Si-Ge bond oxidation by H2O2 + NH3 in water (SiGe, cluster model Si(GeH3)3-GeH3), 3 further explicit waters, etchant at 1 mol/L, its parts already together, multistep oxidation by LC-ωPBE-D3(BJ)/SMD//B3LYP-D4 (remark: this method missed its lab check) → Gibbs free energy of the reactant complex relative to the separated reactants at 25 °C 25.5 kJ mol⁻¹, relative Gibbs energy of TS1 (Si-O formation, 25 °C, separated reactants taken as zero) 72.9 kJ mol⁻¹, Gibbs free energy change for forming the intermediate adduct from the separated reactants at 25 °C 71.2 kJ mol⁻¹, Gibbs free energy of TS2 (Ge–O bond formation, Si–Ge and O–O bond cleavage) relative to the separated reactants at 25 °C 125.6 kJ mol⁻¹, ΔG of the product complex vs. separated reactants (25 °C) -367.5 kJ mol⁻¹
Ti-O bond breaking by aqueous H2O2 in the TiF3-OSi(OH)3 cluster model of Ti silicate without splitting the etchant's O-O bond, 3 further explicit waters, etchant at 1 mol/L, a path on which the metal first binds the new group by LC-ωPBE-D3(BJ)/SMD//B3LYP-D4 (remark: this method missed its lab check; includes the metal's uptake of water; the metal may hold too few waters; forms with a further bridge, which can be much lower, were left out) → Gibbs free energy of the reactant complex relative to the separated reactants at 25 °C -25.8 kJ mol⁻¹, relative Gibbs energy of TS1 (Ti-O formation, 25 °C, separated reactants taken as zero) 2.3 kJ mol⁻¹, relative Gibbs energy of intermediate 1 (bond intact, new group other than H2O on the metal center, 25 °C, separated reactants = 0) -20.4 kJ mol⁻¹, Gibbs free energy of the second intermediate (bond intact, new non-water ligand on the metal) relative to the separated reactants at 25 °C 3.9 kJ mol⁻¹, Gibbs free energy of the third intermediate (bond intact, new non-water ligand on the metal) relative to the separated reactants at 25 °C -18.2 kJ mol⁻¹, ΔG_INT4 relative to infinitely separated reactants (bond unbroken, new group other than water bound to the metal), 25 °C -5.7 kJ mol⁻¹
aqueous-phase reaction of HF2⁻ with SiH(SiH3)2-SiH3 (Si cluster model) that breaks the Si-Si bond, 2 further explicit waters, etchant at 1 mol/L, associative path by ωB97M-V/SMD//B3LYP-D4 (remark: this method missed its lab check) → Gibbs free energy of the reactant complex relative to the separated reactants at 25 °C 29.9 kJ mol⁻¹, relative Gibbs energy of TS1 (Si-F formation, 25 °C, separated reactants taken as zero) 72.8 kJ mol⁻¹, ΔG(INT1, adduct) at 25 °C relative to separated reactants 65.9 kJ mol⁻¹, ΔG‡ of TS2 (Si–Si scission, 25 °C) measured from the separated reactants 102.5 kJ mol⁻¹, ΔG of the second intermediate vs. separated reactants (bond broken, new group bound to the center, 25 °C) 101.4 kJ mol⁻¹, Gibbs free energy change at 25 °C from the isolated reactants to the third transition state (transfer of hydrogen) 103.1 kJ mol⁻¹
the aqueous oxidation of the Si-Si bond of SiH(SiH3)(OH)-SiH3 (a cluster model of silicon) by H2O2 with F⁻, 3 further explicit waters, etchant at 1 mol/L, its parts already together, multistep oxidation by PBE0-D3(BJ)/SMD//B3LYP-D4 (remark: this method missed its lab check) → Gibbs free energy of the reactant complex relative to the separated reactants at 25 °C 2.6 kJ mol⁻¹, relative Gibbs energy of TS1 (Si-O bond forming and H transfer, 25 °C, separated reactants taken as zero) 63.4 kJ mol⁻¹, Gibbs free energy change for forming the intermediate adduct from the separated reactants at 25 °C 42.8 kJ mol⁻¹, Gibbs free energy of TS2 (Si–O formation, Si–Si and O–O cleavage, H transfer) relative to the separated reactants at 25 °C 59.8 kJ mol⁻¹, ΔG of the product complex vs. separated reactants (25 °C) -487.0 kJ mol⁻¹
Si(OH)3–NHBH2 + H2O (aqueous Si–N cleavage assisted by H3PO4, SiBN cluster model), 3 further explicit waters, etchant at 1 mol/L, direct path with no adduct by ωB97M-V/SMD//B3LYP-D4 (remark: this method missed its lab check) → Gibbs free energy of the reactant complex relative to the separated reactants at 25 °C 16.2 kJ mol⁻¹
HF-mediated Ge–Si bond scission in the SiGe model cluster Ge(SiH3)(OH)2-SiH3 in water, no further explicit waters, etchant at 1 mol/L, direct path with no adduct by PBE0-D3(BJ)/SMD//B3LYP-D4 (remark: this method missed its lab check) → Gibbs free energy of the reactant complex relative to the separated reactants at 25 °C -5.2 kJ mol⁻¹, G(TS) − G(separated reactants) at 25 °C for forming Ge-F, breaking Ge-Si and transferring H 171.8 kJ mol⁻¹, ΔG of the product complex vs. separated reactants (25 °C) -32.5 kJ mol⁻¹
HF-mediated Si–O bond scission in the SiO2 model cluster Si(OH)3-OSi(OH)3 in water, no further explicit waters, etchant at 1 mol/L, associative path by LC-ωPBE-D3(BJ)/SMD//B3LYP-D4 (remark: this method missed its lab check) → Gibbs free energy of the reactant complex relative to the separated reactants at 25 °C 4.5 kJ mol⁻¹, relative Gibbs energy of TS1 (Si-F bond forming and H transfer, 25 °C, separated reactants taken as zero) 94.4 kJ mol⁻¹, Gibbs free energy change for forming the intermediate adduct from the separated reactants at 25 °C 7.7 kJ mol⁻¹, ΔG(separated reactants → TS2) for Si–O bond cleavage with transfer of hydrogen at 25 °C 99.5 kJ mol⁻¹, ΔG of the product complex vs. separated reactants (25 °C) -2.4 kJ mol⁻¹
the aqueous cleavage of the Si-O bond of SiH(OH)2-OSiH3 (a cluster model of hydrogen silsesquioxane) by HF with H3O⁺, 3 further explicit waters, etchant at 1 mol/L, its parts already together, associative path by DLPNO-CCSD(T)/CBS//B3LYP-D4 plus ωB97M-V/SMD solvation (remark: this method missed its lab check) → Gibbs free energy of the reactant complex relative to the separated reactants at 25 °C 24.3 kJ mol⁻¹
H2O2-mediated Si–O bond scission in the SiO2 model cluster SiF3-OSi(OH)3 in water without cleavage of the etchant's O–O bond, 3 further explicit waters, etchant at 1 mol/L, associative path by ωB97M-V/C-PCM//B3LYP-D4 (remark: this method missed its lab check) → Gibbs free energy of the reactant complex relative to the separated reactants at 25 °C 13.3 kJ mol⁻¹, relative Gibbs energy of TS1 (Si-O bond forming and H transfer, 25 °C, separated reactants taken as zero) 27.3 kJ mol⁻¹, ΔG(INT1, adduct) at 25 °C relative to separated reactants 38.1 kJ mol⁻¹, relative free energy of TS2 at 25 °C (Si-O bond formation, separated reactants taken as zero) 59.9 kJ mol⁻¹, ΔG of the second intermediate vs. separated reactants (adduct, 25 °C) 48.8 kJ mol⁻¹, Gibbs free energy change at 25 °C from the isolated reactants to the third transition state (transfer of hydrogen) 57.6 kJ mol⁻¹
aqueous oxidation of the Si-Si bond of SiH2-SiH2 in the ring SiH2(SiH2)4 (a cluster model of amorphous silicon) by H2O2, 3 further explicit waters, etchant at 1 mol/L, multistep oxidation by ωB97M-V/C-PCM//B3LYP-D4 (remark: this method missed its lab check) → Gibbs free energy of the reactant complex relative to the separated reactants at 25 °C 29.1 kJ mol⁻¹, Gibbs free energy change for forming the intermediate adduct from the separated reactants at 25 °C 111.5 kJ mol⁻¹, Gibbs free energy of TS2 (Si–O formation, Si–Si and O–O cleavage, H transfer) relative to the separated reactants at 25 °C 139.7 kJ mol⁻¹, ΔG of the product complex vs. separated reactants (25 °C) -461.6 kJ mol⁻¹
the aqueous cleavage of the B-O bond of B(OH)2-OSi(OH)3 (a cluster model of borosilicate glass) by OH⁻, 2 further explicit waters, etchant at 1 mol/L, associative path by r²SCAN-D4/SMD//B3LYP-D4 (remark: this method missed its lab check) → Gibbs free energy of the reactant complex relative to the separated reactants at 25 °C -42.6 kJ mol⁻¹, relative Gibbs energy of TS1 (B-O formation, 25 °C, separated reactants taken as zero) 2.0 kJ mol⁻¹, ΔG(INT1, adduct) at 25 °C relative to separated reactants -0.4 kJ mol⁻¹, ΔG of the second intermediate vs. separated reactants (adduct, 25 °C) -40.9 kJ mol⁻¹, relative Gibbs energy of TS3 (B-O scission, 25 °C, separated reactants = 0) 6.1 kJ mol⁻¹, ΔG of the product complex vs. separated reactants (25 °C) -38.7 kJ mol⁻¹
aqueous InCl2(H2O)-OIn(OH)2(H2O) + HF + H3O⁺ reaction (In–O cleavage, In2O3 cluster model), 3 further explicit waters, etchant at 1 mol/L, its parts already together, a path on which the metal first binds the new group by ωB97M-V/C-PCM//B3LYP-D4 (remark: this method missed its lab check; a structure keeps a stray imaginary mode; includes the metal's uptake of water; the metal may hold too few waters; forms with a further bridge, which can be much lower, were left out) → Gibbs free energy of the reactant complex relative to the separated reactants at 25 °C -146.1 kJ mol⁻¹
NH3-induced splitting of the Si–N bond in a water-solvated silicon nitride cluster (Si(NH2)3-NH2), 3 further explicit waters, etchant at 1 mol/L, associative path by LC-ωPBE-D3(BJ)/SMD//B3LYP-D4 (remark: this method missed its lab check) → Gibbs free energy of the reactant complex relative to the separated reactants at 25 °C 17.3 kJ mol⁻¹, relative Gibbs energy of TS1 (Si-N formation, 25 °C, separated reactants taken as zero) 59.1 kJ mol⁻¹, ΔG(INT1, adduct) at 25 °C relative to separated reactants 55.4 kJ mol⁻¹, Gibbs energy ΔG of transition state 2 (transfer of hydrogen) relative to the infinitely separated reactants at 25 °C 59.1 kJ mol⁻¹, ΔG of the second intermediate vs. separated reactants (adduct, 25 °C) 54.9 kJ mol⁻¹, Gibbs free energy change at 25 °C from the isolated reactants to the third transition state (transfer of hydrogen) 63.3 kJ mol⁻¹
Ti-O bond breaking by F⁻(aq) in TiO2 modeled as a Ti(OH)3-OTi(OH)3 cluster, 2 further explicit waters, etchant at 1 mol/L, a path on which the metal first binds the new group by LC-ωPBE-D3(BJ)/SMD//B3LYP-D4 (remark: this method missed its lab check; includes the metal's uptake of water; the metal may hold too few waters; forms with a further bridge, which can be much lower, were left out) → Gibbs free energy of the reactant complex relative to the separated reactants at 25 °C -5.5 kJ mol⁻¹, relative Gibbs energy of TS1 (Ti-F formation, 25 °C, separated reactants taken as zero) 12.1 kJ mol⁻¹, free energy at 25 °C of the intermediate with the bond unbroken and a new non-aqua ligand on the metal centre, relative to the isolated reactants -27.1 kJ mol⁻¹, ΔG(isolated reactants → transition state 2) for cleavage of the Ti–O bond at 25 °C 13.8 kJ mol⁻¹, ΔG of the product complex vs. separated reactants (25 °C) 2.8 kJ mol⁻¹
hydrolysis of the Si–N bond in the silicon nitride cluster model Si(OH)3-NHSiH3 by water in aqueous solution, no further explicit waters, etchant at 1 mol/L, direct path with no adduct by LC-ωPBE-D3(BJ)/SMD//B3LYP-D4 (remark: this method missed its lab check) → Gibbs free energy of the reactant complex relative to the separated reactants at 25 °C 10.2 kJ mol⁻¹, Gibbs free energy of the transition state (Si–O formation, Si–N cleavage) relative to the separated reactants at 25 °C 131.6 kJ mol⁻¹, ΔG of the product complex vs. separated reactants (25 °C) -17.1 kJ mol⁻¹
aqueous cleavage of the Si-C bond of Si(OH)F2-CH2SiH3 (a cluster model of SiC or SiCO) by OH⁻ with N(CH3)4⁺, 3 further explicit waters, etchant at 1 mol/L, its parts already together, associative path by ωB97M-V/C-PCM//B3LYP-D4 (remark: this method missed its lab check) → Gibbs free energy of the reactant complex relative to the separated reactants at 25 °C -37.6 kJ mol⁻¹, Gibbs energy change at 25 °C on going from the separated reactants to transition state 1 (Si-O formation accompanied by 2 H transfers) 12.7 kJ mol⁻¹, Gibbs free energy change for forming the intermediate adduct from the separated reactants at 25 °C -52.4 kJ mol⁻¹, Gibbs energy of the Si–C cleavage/H-transfer transition state (TS2) at 25 °C measured from the reactants at infinite separation 77.2 kJ mol⁻¹, ΔG of the product complex vs. separated reactants (25 °C) -141.7 kJ mol⁻¹
aqueous-phase reaction in which H2O2 oxidizes the Ge-H bond of a Ge(SiH3)(OH)2-H cluster used to model SiGe, 3 further explicit waters, etchant at 1 mol/L, multistep oxidation by ωB97M-V/C-PCM//B3LYP-D4 (remark: this method missed its lab check) → Gibbs free energy of the reactant complex relative to the separated reactants at 25 °C 15.6 kJ mol⁻¹, Gibbs free energy change for forming the intermediate adduct from the separated reactants at 25 °C 87.1 kJ mol⁻¹, Gibbs free energy of TS2 (H–O bond formation, Ge–H and O–O bond cleavage) relative to the separated reactants at 25 °C 147.3 kJ mol⁻¹, ΔG of the product complex vs. separated reactants (25 °C) -368.7 kJ mol⁻¹
OH⁻-mediated Si–O bond scission in the SiO2 model cluster Si(OH)3-OSiH3 in water, 6 further explicit waters, etchant at 1 mol/L, associative path by ωB97M-V/C-PCM//B3LYP-D4 (remark: this method missed its lab check) → Gibbs free energy of the reactant complex relative to the separated reactants at 25 °C -19.3 kJ mol⁻¹, relative Gibbs energy of TS1 (Si-O bond forming and H transfer, 25 °C, separated reactants taken as zero) 36.9 kJ mol⁻¹, Gibbs free energy change for forming the intermediate adduct from the separated reactants at 25 °C 0.8 kJ mol⁻¹, ΔG(isolated reactants → transition state 2) for cleavage of the Si–O bond at 25 °C 27.4 kJ mol⁻¹, ΔG of the product complex vs. separated reactants (25 °C) -20.6 kJ mol⁻¹
the aqueous cleavage of the Si-O bond of Si(OH)2F-OSiH3 (a cluster model of SiO2) by H3PO4, 6 further explicit waters, etchant at 1 mol/L, associative path by PBE0-D3(BJ)/SMD//B3LYP-D4 (remark: this method missed its lab check) → Gibbs free energy of the reactant complex relative to the separated reactants at 25 °C 16.9 kJ mol⁻¹, relative Gibbs energy of TS1 (Si-O formation, 25 °C, separated reactants taken as zero) 43.8 kJ mol⁻¹, ΔG(INT1, adduct) at 25 °C relative to separated reactants 34.9 kJ mol⁻¹, Gibbs energy ΔG of transition state 2 (transfer of hydrogen) relative to the infinitely separated reactants at 25 °C 54.5 kJ mol⁻¹, ΔG of the second intermediate vs. separated reactants (adduct, 25 °C) 52.0 kJ mol⁻¹, relative Gibbs energy of TS3 (Si-O scission, 25 °C, separated reactants = 0) 60.8 kJ mol⁻¹
attack of H2O2 on the oxidized hafnium nitride surface model HfF3-NH2 in water that cleaves Hf–N and leaves O–O intact, 3 further explicit waters, etchant at 1 mol/L, a path on which the metal first binds the new group by LC-ωPBE-D3(BJ)/SMD//B3LYP-D4 (remark: this method missed its lab check; includes the metal's uptake of water; the metal may hold too few waters) → Gibbs free energy of the reactant complex relative to the separated reactants at 25 °C -149.2 kJ mol⁻¹, relative Gibbs energy of TS1 (Hf-O formation, 25 °C, separated reactants taken as zero) -123.8 kJ mol⁻¹, relative Gibbs energy of intermediate 1 (bond intact, new group other than H2O on the metal center, 25 °C, separated reactants = 0) -135.9 kJ mol⁻¹, ΔG(separated reactants → TS2) at 25 °C with 3 H transfers in TS2 -124.7 kJ mol⁻¹, Gibbs free energy of the second intermediate (bond intact, new non-water ligand on the metal) relative to the separated reactants at 25 °C -160.1 kJ mol⁻¹, ΔG(isolated reactants → TS3) at 25 °C with Hf-N bond breaking and H transfer in TS3 -110.2 kJ mol⁻¹
aqueous Ge–N bond scission via acid hydrolysis with H3O⁺ in a GeF3-NH2 cluster representing the oxidized surface of germanium nitride, 3 further explicit waters, etchant at 1 mol/L, associative path by LC-ωPBE-D3(BJ)/SMD//B3LYP-D4 (remark: this method missed its lab check) → Gibbs free energy of the reactant complex relative to the separated reactants at 25 °C 37.0 kJ mol⁻¹, relative Gibbs energy of TS1 (Ge-O formation, 25 °C, separated reactants taken as zero) 39.0 kJ mol⁻¹, ΔG(INT1, adduct) at 25 °C relative to separated reactants 17.9 kJ mol⁻¹, ΔG of the second intermediate vs. separated reactants (adduct, 25 °C) -25.0 kJ mol⁻¹, Gibbs energy of the third activated complex (Ge-O bond forming) minus the summed Gibbs energies of the individual reactants at 25 °C -11.2 kJ mol⁻¹, ΔG(INT3, adduct) vs. separated reactants at 25 °C -64.1 kJ mol⁻¹
Si–O bond cleavage by aqueous H2F3⁻ in the low-k organosilicate cluster model Si(OSiH3)(CH3)2-OSiH3, 3 further explicit waters, etchant at 1 mol/L, associative path by PBE0-D3(BJ)/SMD//B3LYP-D4 (remark: this method missed its lab check) → Gibbs free energy of the reactant complex relative to the separated reactants at 25 °C 33.6 kJ mol⁻¹, Gibbs energy change at 25 °C on going from the separated reactants to transition state 1 (Si-F formation accompanied by 2 H transfers) 82.9 kJ mol⁻¹, Gibbs free energy change for forming the intermediate adduct from the separated reactants at 25 °C 72.7 kJ mol⁻¹, ΔG(isolated reactants → transition state 2) for cleavage of the Si–O bond at 25 °C 76.0 kJ mol⁻¹, ΔG of the product complex vs. separated reactants (25 °C) 33.3 kJ mol⁻¹
HF-mediated Al–Sb bond scission in the AlSb model cluster AlCl2(H2O)-SbH2 in water, 3 further explicit waters, etchant at 1 mol/L, a path on which the metal first binds the new group by ωB97M-V/SMD//B3LYP-D4 (remark: this method missed its lab check; includes the metal's uptake of water; the metal may hold too few waters) → Gibbs free energy of the reactant complex relative to the separated reactants at 25 °C 2.2 kJ mol⁻¹, relative Gibbs energy of TS1 (Al-F bond forming and H transfer, 25 °C, separated reactants taken as zero) 22.5 kJ mol⁻¹, free energy at 25 °C of the intermediate with the bond unbroken and a new non-aqua ligand on the metal centre, relative to the isolated reactants -26.6 kJ mol⁻¹, Gibbs free energy of TS2 (Al–Sb bond cleavage with 2 H transfers) relative to the separated reactants at 25 °C 13.0 kJ mol⁻¹, ΔG of the product complex vs. separated reactants (25 °C) -119.1 kJ mol⁻¹
Si-Ge bond oxidation by H2O2 + NH3 in water (SiGe, cluster model SiH(OH)2-GeH3), 3 further explicit waters, etchant at 1 mol/L, its parts already together, multistep oxidation by LC-ωPBE-D3(BJ)/SMD//B3LYP-D4 (remark: this method missed its lab check) → Gibbs free energy of the reactant complex relative to the separated reactants at 25 °C 21.2 kJ mol⁻¹, relative Gibbs energy of TS1 (Si-O bond forming and H transfer, 25 °C, separated reactants taken as zero) 43.9 kJ mol⁻¹, Gibbs free energy change for forming the intermediate adduct from the separated reactants at 25 °C 34.5 kJ mol⁻¹, Gibbs energy of the second transition state relative to the separated reactants, Ge-O forms, Si-Ge breaks, O-O breaks and 2 H transfers, 25 °C 75.0 kJ mol⁻¹, ΔG of the product complex vs. separated reactants (25 °C) -439.4 kJ mol⁻¹